Computed values

## bare (0001) surface of α-Al2O3, surface Al atom (bonded to 3 O, and to Cl of the adsorbate; 0.5 Å above the adsorbate-free surface's top heavy atom) beside the adsorbed product of the step BCl3 → BCl2* + Cl*, adsorption density 0.73 nm⁻²
r2SCAN ΔSCF on r2SCAN+rVV10 geometries results
remark: its lab check passed, but had no case like this; the product may have lower forms
XPS chemical shift of Al 2p3/2 from the substrate component: -0.60 eV
Al 2p3/2 core-level shift excluding final-state screening, relative to the same line of the substrate: -0.91 eV
screening component of the substrate-referenced aluminum 2p3/2 binding-energy shift: 0.31 eV